Simulation summary

WTiO4 in Imm2, orthorhombic
functional: HSE06
average volume per atom: 15.7 A^3/atom